* Co2NiCu [P3m1], (11-20) face, 3.7 Å film: DFT-HSE06 (remark: doubtful: it includes the strain energy of another functional's geometry) γ_surf 1.59 J/m2
* gamma′-TaCo3, (311) face, 6.5 Å film: optB88-vdW (remark: doubtful: it includes the strain energy of another functional's geometry) γ_surf 3.25 J/m2
* PdCu2Al [F-43m], (110) surface, 8.3 Å film: DFT (LDA) (remark: doubtful: it includes the strain energy of another functional's geometry) γ_surf 1.72 J/m2
* orthorhombic YFO, (100) face, 11.1 Å film: DFT-HSE06 (remark: doubtful: it includes the strain energy of another functional's geometry) γ_surf 0.66 J/m2
* BaMg2Ge2 [I4/mmm], (100) surface, 4.6 Å film: DFT-HSE06 (remark: doubtful: it includes the strain energy of another functional's geometry) γ_surf 0.79 J/m2
* TaMoNiAl [F-43m], (110) face, 4.3 Å film: vdW-DF3-opt2 (remark: doubtful: it includes the strain energy of another functional's geometry) γ_surf 2.19 J/m2
* Ta2NiSi2 [C2/m], (001) face, 8.0 Å film: DFT-HSE06 (remark: doubtful: it includes the strain energy of another functional's geometry) γ_surf 2.70 J/m2
* Ti4NO [I41md], (110) face, 12.3 Å film: vdW-DF3-opt1 (remark: doubtful: it includes the strain energy of another functional's geometry) γ_surf 2.97 J/m2
* Ir2CoAl [P3m1], (11-20) surface, 4.1 Å film: DFT-r2SCAN (remark: doubtful) γ_surf 2.47 J/m2
* PdZrAs2 [P4/nmm], (101) face, 14.2 Å film: MS-PBEl (remark: doubtful: it includes the strain energy of another functional's geometry) γ_surf 1.12 J/m2
* Ta2WMn [P4/mmm], (110) face, 11.0 Å film: DFT-PBEsol γ_surf 3.15 J/m2
* ordered Mg0.5Hg0.25Zn0.25Te [P3m1], (11-20) face, 4.5 Å film: DFT-r2SCAN γ_surf 0.23 J/m2
* ordered Mg0.5Zn0.5S [P3m1], (11-20) face, 9.7 Å film: DFT-PBEsol γ_surf 0.51 J/m2
* hcp elemental ruthenium, (10-11) face, 8.2 Å film: DFT-r2SCAN γ_surf 3.19 J/m2
* ZrPdGe [Pnma], (001) face, 11.5 Å film: r2SCAN+D3(BJ)-ATM γ_surf 2.46 J/m2
* Ba3In2Ge4 [C2/m], (001) face, 17.4 Å film: DFT-r2SCAN γ_surf 0.53 J/m2
* HfFe2Ge [Fm-3m], (110) face, 16.7 Å film: DFT-PBEsol γ_surf 2.32 J/m2
* Zr2VC [P63/mmc], (10-10) surface, 11.1 Å film: DFT-r2SCAN (remark: doubtful: the cell, or its vacuum, may be too small for this result) γ_surf 1.49 J/m2
* CdHg2Zn2Se5 [Imm2], (010) surface, 4.2 Å film: DFT (LDA) γ_surf 0.34 J/m2
* BaPbCl4 [P4/mmm], (101) surface, 8.2 Å film: rSCAN (remark: doubtful: it includes the strain energy of another functional's geometry) γ_surf 0.19 J/m2
* YZrP2 [R-3m], (10-10) face, 8.8 Å film: DFT-r2SCAN γ_surf 1.94 J/m2
* EuPdP [P63/mmc], (11-20) surface, 6.2 Å film: DFT-PBEsol γ_surf 1.43 J/m2
* beta-niobium hemicarbide, (10-10) face, 15.6 Å film: DFT-PBEsol γ_surf 3.29 J/m2
* YTlGeBr6 [P312], (11-20) face, 10.8 Å film: mBEEF (remark: doubtful: it includes the strain energy of another functional's geometry) γ_surf 0.17 J/m2